Simulation summary

[HSE06] interstitial H near the Si0.5Ge0.5/Si(001) interface, with the Si0.5Ge0.5 pseudomorphic, 0.0 Å into the Si from interface 1, bonded to 1 Ge + 1 Si at charge +1, bonded to 1 Si at charge -1 (remark: one site in one model; one charge is only metastable; this method missed its lab check): (0/-1) charge transition level above the VBM of Si0.5Ge0.5 = -0.02 eV, thermodynamic transition level (0/-1), energy below the conduction band edge of Si0.5Ge0.5 = 0.76 eV, 0/-1 trap level above the silicon valence band edge = 0.49 eV, E_c − E(0/-1), Si = 0.64 eV
[HSE06] silicon dangling bond backed by one germanium, one oxygen and one silicon atom near the interface of HfO2/SiO2 on Si0.5Ge0.5(001) strained to the silicon lattice, 0.4 Å deep in Si0.5Ge0.5 from interface 4, the bottom (001) face of Si0.5Ge0.5 in contact with SiO2 (remark: one site in one model; this method failed its lab check on Si and SiC): (0/-1) charge transition level above the VBM of Si0.5Ge0.5 = 0.51 eV
[HSE06] silicon dangling bond backed by two Si and one Ge near the interface of SiO2 on Si0.5Ge0.5(001) biaxially strained to Si, 0.8 angstroms inside the Si0.5Ge0.5 from interface 2 (remark: one site in one model; one charge is only metastable; this method failed its lab check on Si and SiC): (+1/0) charge transition level above the VBM of Si0.5Ge0.5 = -0.44 eV, thermodynamic transition level (+1/0), energy below the conduction band edge of Si0.5Ge0.5 = 1.17 eV, trap energy E_T − E_V for the +1/0 transition, with respect to the a-SiO2 valence band = 4.24 eV, (+1/0) charge transition level below the CBM of amorphous SiO2 = 3.23 eV